Computed values

a slab model of the orthorhombic Pca21 Hf0.5Zr0.5O2 (101) surface (free-standing, 8 cation layers) (P ∥ c, alt. Hf/Zr planes, O swapped for NH on both sides, 1 per side per 37 Å²) was studied in HSE06 on r2SCAN+rVV10 geometries (remark: not checked against measurements; includes the effect of the field from its faces' net charge; it may have no barrier to the lower form; only metastable), where its excess energy normalised to surface area, averaged over both sides, taking the crystal and free NH3 and H2O at 0 K as zero equals 2.194 J/m^2 and its energy with respect to the bulk monoclinic (P21/c) phase and isolated NH3 and H2O molecules at 0 K equals 696.5 meV per cation.
Vacancy-assisted scandium migration in Al1 C1 Ta2 (P63/mmc, No. 194) (initial configuration Sc on Al site plus V(Al), ground-state pair has Sc shifted to the Ta site) was studied in RPBE on r2SCAN geometries (remark: the same calculation in r2SCAN missed its lab check), where its extrinsic diffusion activation energy (fixed vacancy concentration) equals 0.99 eV.
Within HSE06 ΔSCF on r2SCAN+rVV10 geometries, a Cl atom (bonded to Sn, and to Hf of the surface) of intact adsorbed SnCl4 on amorphous HfO2 with 6.7 OH per nm² (coverage 0.84 per nm²) (remark: its lab check passed, but had no case like this; one small patch, and a learned potential made the glass) is found to have a Cl 2p3/2 BE (vs. E_vac of the adsorbate-free surface, one-point calibration to experiment) of 203.23 eV.
the HCHO* → CH2* + O* step on the (0001) facet of Ru precovered with 1.3 hfac per nm² (1.59 nm² cell, hfac: hexafluoroacetylacetonate) was studied in rev-vdW-DF2 (remark: this method missed its lab check on clean surfaces' barriers; any barrier to entering the layer is left out), where its energy of the activated complex relative to the reactant in the gas phase equals -0.57 eV.